First-principles data

## GaPdHf₄ (space group #124), In atom occupying a Pd lattice site (In_{Pd}), 1/4 substitution
PET-OMat-S (machine-learned potential) results
substitution energy E_sub: 1.70 eV

## Al₇InN₈ (space group #6), Si atom occupying a N lattice site (Si_{N}) (site 5 of 8), 1/16 substitution
LAK results
remark: doubtful: it includes the strain energy of another functional's geometry
substitution energy E_sub: 9.01 eV